DFT results

## rock salt GaN with Sc on 8.33% of the cation sites, stress-free, one quasi-random Ga44Sc4N48 cell
r²SCAN+rVV10 results
V/N_cation: 19.01 Å3

## La,Ti-codoped t-ZrO₂ (P42/nmc) with 12.5% La and 6.25% Ti on the cation sublattice and 3.12% of O sites vacant for charge compensation, stress-free, Zr₂₆La₄Ti₂O₆₂ SQS supercell, one configuration
r²SCAN+rVV10 results
remark: the tetragonal cell is distorted, and is tetragonal only on average
V/N_cation: 34.66 Å3